Simulation summary

At the hybrid DFT (HSE06) level, B on C's site next to S on C's site in 4H-SiC (P63mc) (4H polytype, charge 0, spin 1/2, on the hexagonal site of C and the quasi-cubic site of C, about C1 symmetry, nucleus: Si with 3 C at 1.84 Å and 1 S at 2.28 Å, with the most spin) (remark: probably depends on the cell's size; the isotropic part lacks core polarization) shows a ²⁹Si HFC A<sub>xx</sub> (principal value of smallest magnitude) of -18.3 MHz, a ²⁹Si A-tensor principal component of second-largest magnitude of -18.5 MHz and a largest-magnitude principal value of the ²⁹Si hyperfine tensor of -101 MHz.